Simulation summary

When the (100) Sc4C3 surface (I-43d, cubic) (terminated by half a plane of C, with 2 Sc beneath, from the bulk band edges) is calculated with r2SCAN, the electron affinity is 2.4 eV.